HSE run on α-Al₂O₃ (R3̄c), Cr_Al, charge state -2, total spin 5/2, approximate point group C3 finished: spin population summed over all Al atoms = 0.08 electrons, spin population summed over all Cr atoms = 4.37 electrons, spin population summed over all O atoms = 0.55 electrons
DD-PBE0 on HSE06 geometries run on 2H-AlN, Ca_Al, q = +1, S = 1, approx. Cs point group finished: spin population summed over all Al atoms = 0.00 electrons, spin population summed over all Ca atoms = 0.10 electrons, spin population summed over all N atoms = 1.91 electrons